According to GGA-PBE, In4GaSb2As3 [Cm] (remark: doubtful: it includes the strain energy of another functional's geometry) has an energy of mixing from In4GaSb5 and In4GaAs5 in the Imm2 structure of 9.492 meV/atom.

According to HSE03, In₄GaSbAs₄ [Imm2] (remark: doubtful: it includes the strain energy of another functional's geometry) has an energy of mixing from In4GaSb5 and In4GaAs5 in the Imm2 structure of 2.169 meV/atom.